First-principles data

[HSE06 + SOC] RbAu3Se2 (rubidium gold selenide) (P-3m1), positive charge carriers (holes): Seebeck coefficient at 600 K (doping 1e+18 per cm³) = 552 μV/K, Seebeck coefficient at 600 K (doping 1e+19 per cm³) = 357 μV/K, Seebeck coefficient at 600 K (doping 1e+20 per cm³) = 183 μV/K, Seebeck coefficient at 600 K (doping 1e+21 per cm³) = 60 μV/K